L12 Fe3Ga (space group No. 221), nickel-on-gallium substitution (Ni(Ga)), substituted fraction x = 1/8
functional: r²SCAN
substitution energy: 0.9 eV